Computed values

Formula & Symmetry & Functional & Wavenumber of the most intense infrared band (HSE06) [cm-1] & HSE06 integrated intensity of the strongest infrared band [km/mol per formula unit] & Volume-normalized sum of all IR mode intensities calculated with HSE06 [km/mol per Å³] & Fraction of the total IR intensity in the strongest line (HSE06) [%] & Maximum phonon frequency ω_max at Γ (HSE06, no NAC) [cm-1] \\
\hline
Y₃MoO₆ & R3̄, No. 148 & DFT-HSE06 & 348 & 1683 & 57.77 & 21 & 641 \\